DFT results

- (100) face of bare copper, ordered monolayer of the phosphonic acid C10H6F17O3P (R-PO(OH)2 → RPO3H* + ½ H2, R = 1H,1H,2H,2H-perfluorodecyl), molecular coverage 2.25 nm⁻², 1 per periodic cell: rev-vdW-DF2 (remark: this kind of calculation missed its lab check; such changes were mostly too negative) work function change upon coating -0.57 eV
- pristine Cu2O(111), ordered monolayer of the thiol C7H8S (R-SH → RS* + H*, R = benzyl, H* on a surface anion), molecular coverage 3.23 nm⁻², 1 per periodic cell: r²SCAN+rVV10 on rev-vdW-DF2 geometries (remark: this kind of calculation missed its lab check; such changes were mostly too negative; a non-stoichiometric surface may be more stable; includes a rearrangement of the surface) work function shift ΔΦ on coating (vacuum-level step, excluding band bending) -1.23 eV
- pristine TiN(100), ordered monolayer of the thiol C10H5F17S (R-SH → RS* + ½ H2, R = 1H,1H,2H,2H-perfluorodecyl), molecular coverage 3.2 nm⁻², 2 per periodic cell: optB88-vdW on rev-vdW-DF2 geometries (remark: this kind of calculation missed its lab check; such changes were mostly too negative; noisy by about 0.05 eV) work function change upon coating 1.58 eV
- clean (0001) facet of α-phase Al2O3, ordered monolayer of the phosphonic acid C2H7O3P (R-PO(OH)2 → RPO3H* + H*, R = ethyl, H* on a surface anion), molecular coverage 2.56 nm⁻², 1 per periodic cell: optB88-vdW on rev-vdW-DF2 geometries (remark: this kind of calculation missed its lab check; such changes were mostly too negative; protons moved, so the layer isn't quite the equation's product; includes a rearrangement of the surface) work function shift ΔΦ on coating (vacuum-level step, excluding band bending) -0.46 eV
- (110) face of bare tungsten, ordered monolayer of the thiol C12H23F3S (R-SH → RS* + ½ H2, R = 12,12,12-trifluorododecyl), molecular coverage 4.72 nm⁻², 1 per periodic cell: rev-vdW-DF2 (remark: this kind of calculation missed its lab check; such changes were mostly too negative) work function change upon coating -0.80 eV
- (111) face of bare gold, ordered monolayer of the phosphonic acid C8H19O3P (R-PO(OH)2 → RPO3* + H2, R = octyl), molecular coverage 4.58 nm⁻², 1 per periodic cell: BEEF-vdW on rev-vdW-DF2 geometries (remark: this kind of calculation missed its lab check; such changes were mostly too negative; without the herringbone reconstruction) work function change upon coating 0.28 eV
- clean anatase TiO2(101) surface, ordered monolayer of the phosphonic acid C12H11O3P (R-PO(OH)2 → RPO3H* + H*, R = biphenyl-4-yl, H* on a surface anion), molecular coverage 2.58 nm⁻², 1 per periodic cell: r²SCAN+rVV10 on rev-vdW-DF2 geometries (remark: this kind of calculation missed its lab check; such changes were mostly too negative) work function shift ΔΦ on coating (vacuum-level step, excluding band bending) -1.82 eV
- (0001) face of bare cobalt, ordered monolayer of the carboxylic acid C3H6O2 (R-COOH → RCOO* + ½ H2, R = ethyl), molecular coverage 4.76 nm⁻², 1 per periodic cell: r²SCAN+rVV10 on rev-vdW-DF2 geometries (remark: this kind of calculation missed its lab check; such changes were mostly too negative) work function change upon coating -1.63 eV
- silanol-terminated alpha-quartz SiO2(0001) (9.7 OH nm⁻², all geminal), ordered monolayer of the aminosilane C6H17NSi (O-H* + R-SiMe2(NMe2) → O-SiMe2R* + HNMe2, R = ethyl), molecular coverage 3.25 nm⁻², 2 per periodic cell: optB88-vdW on rev-vdW-DF2 geometries (remark: this kind of calculation missed its lab check; such changes were mostly too negative) work function shift ΔΦ on coating (vacuum-level step, excluding band bending) -1.26 eV
- bare Ag(111), ordered monolayer of the phosphonic acid C10H6F17O3P (R-PO(OH)2 → RPO3H* + ½ H2, R = 1H,1H,2H,2H-perfluorodecyl), 2.78 molecules per nm², 1 per cell: optB88-vdW on rev-vdW-DF2 geometries (remark: this kind of calculation missed its lab check; such changes were mostly too negative; noisy by about 0.05 eV) work function change upon coating 0.95 eV
- (0001) face of bare ruthenium, ordered monolayer of the alkyne C8H6 (R-C≡CH → RCC* + ½ H2, R = phenyl), molecular coverage 4.54 nm⁻², 2 per periodic cell: rev-vdW-DF2 (remark: this kind of calculation missed its lab check; such changes were mostly too negative) work function change upon coating -1.28 eV
- (110) face of bare molybdenum, ordered monolayer of the thiol C8H18S (R-SH → RS* + ½ H2, R = octyl), molecular coverage 4.09 nm⁻², 2 per periodic cell: r²SCAN+rVV10 on rev-vdW-DF2 geometries (remark: this kind of calculation missed its lab check; such changes were mostly too negative) work function change upon coating -2.03 eV
- pristine m-WO3(001), ordered monolayer of the phosphonic acid C8H19O3P (R-PO(OH)2 → RPO3H* + H*, R = octyl, H* on a surface anion), molecular coverage 3.69 nm⁻², 2 per periodic cell: BEEF-vdW on rev-vdW-DF2 geometries (remark: this kind of calculation missed its lab check; such changes were mostly too negative; protons moved, so the layer isn't quite the equation's product) work function shift ΔΦ on coating (vacuum-level step, excluding band bending) -2.06 eV
- pristine m-HfO2(-111), ordered monolayer of the carboxylic acid C7H6O2 (R-COOH → RCOO* + H*, R = phenyl, H* on a surface anion), molecular coverage 2.29 nm⁻², 1 per periodic cell: r²SCAN+rVV10 on rev-vdW-DF2 geometries (remark: this kind of calculation missed its lab check; such changes were mostly too negative) work function shift ΔΦ on coating (vacuum-level step, excluding band bending) -1.89 eV
- pristine m-ZrO2(-111), ordered monolayer of the thiol C6H6S (R-SH → RS* + H*, R = phenyl, H* on a surface anion), molecular coverage 4.51 nm⁻², 2 per periodic cell: BEEF-vdW on rev-vdW-DF2 geometries (remark: this kind of calculation missed its lab check; such changes were mostly too negative; protons moved, so the layer isn't quite the equation's product) work function shift ΔΦ on coating (vacuum-level step, excluding band bending) -0.92 eV
- OH/NH-terminated β-Si3N4(0001) (6.0 and 6.0 nm⁻², respectively), ordered monolayer of the silanetriol C12H12O3Si (O-H* + R-Si(OH)3 → O-Si(OH)2R* + H2O, R = biphenyl-4-yl), molecular coverage 2 nm⁻², 1 per periodic cell: optB88-vdW on rev-vdW-DF2 geometries (remark: this kind of calculation missed its lab check; such changes were mostly too negative; the silanes aren't cross-linked) work function shift ΔΦ on coating (vacuum-level step, excluding band bending) -1.54 eV